Calculated properties

Q: What does r2SCAN+rVV10 give for lone calcium atom on a free-standing one-layer 1T-TiS₂ membrane with one missing S atom in the top face (at the top of the penetration barrier)?
A: The height above the sheet's mid-plane is -1.48 Å, the Bader charge of Ca is 1.50 e, the Hirshfeld moment of Ca is 0.01 μB, the net spin moment is 4 μB, the shortest Ca-S distance is 2.52 Å and the shortest Ca-Ti distance is 3.50 Å.

Task: estimate the r2SCAN+rVV10 result for individual Hf atom on a free-standing 1H-MoSe₂ monolayer in which O occupies one Se site of the upper Se plane (at the top of the penetration barrier) (remark: the highest hop lies on one face, not in the crossing).
Answer: height above the sheet's mid-plane -2.57 Å, Bader charge of Hf 1.44 e, Hirshfeld moment of Hf 0.48 μB, net spin moment 2 μB, shortest Hf-Se distance 2.38 Å and shortest Hf-Mo distance 2.70 Å

Task: estimate the r2SCAN+rVV10 result for a single F atom on a freestanding 1H-WSe₂ monolayer with one Se vacancy in the top surface (binding site reached on arrival from beneath).
Answer: height above the sheet's mid-plane -3.49 Å, Bader charge of F -0.60 e, magnetic moment in the PAW sphere of F 0.24 μB, shortest distance from the guest F to the sheet's Se 2.02 Å, largest displacement of an atom of the sheet 0.06 Å and net spin moment 1 μB

Q: What does r2SCAN+rVV10 give for one Nb atom on free-standing monolayer 1T-HfS2 with one S vacancy in the upper face (where it lands from below) (remark: this method missed its lab check)?
A: The height above the sheet's mid-plane is -2.10 Å.

Q: What does r2SCAN+rVV10 give for one calcium atom on an unsupported 1H-WS₂ monolayer with two neighbouring sulfur vacancies on the upper side (adatom site after deposition from below) (remark: this method missed its lab check)?
A: The height above the sheet's mid-plane is -2.52 Å.

Q: What does r2SCAN+rVV10 give for one strontium atom on free-standing monolayer 1H-WS₂ with a vacancy of one tungsten and three of its sulfur neighbours (cut from the upper face) (adatom arriving from the upper side, at its relaxed position) (remark: this method missed its lab check)?
A: The height above the sheet's mid-plane is 2.70 Å.

Q: What does r2SCAN+rVV10 give for one Cl atom on free-standing monolayer 1H-MoS2 with one S vacancy in the upper face (where it lands from below)?
A: The height above the sheet's mid-plane is -3.47 Å, the Bader charge of Cl is -0.25 e, the magnetic moment in the PAW sphere of Cl is 0.01 μB, the shortest distance from the guest Cl to the sheet's S is 2.10 Å, the largest displacement of an atom of the sheet is 0.25 Å and the net spin moment is 1 μB.

Task: estimate the r2SCAN+rVV10 result for one lead atom on an unsupported 1H-WSe₂ monolayer with two neighbouring selenium vacancies on the upper side (at the top of the penetration barrier).
Answer: height above the sheet's mid-plane -2.03 Å, Bader charge of Pb 0.58 e, Hirshfeld moment of Pb 0.00 μB, net spin moment 0.0 μB, shortest Pb-Se distance 2.54 Å and shortest Pb-W distance 2.76 Å

Task: estimate the r2SCAN+rVV10 result for one Cd atom on free-standing monolayer 1T-ZrS2 with one S vacancy in the upper face (where it lands from above) (remark: this method missed its lab check).
Answer: height above the sheet's mid-plane 1.98 Å